Computed values

According to r²SCAN, orthorhombic intermetallic Nd2Co2Al (space group Immm) (pressurized to 5 GPa) has a D(E) averaged from about 0.2 eV below to about 0.2 eV above EF of 0.876 states/eV per atom, a degree of spin polarisation around EF of 25.72 % and a maximum spin magnetic moment on a single atom of 2.872 μB.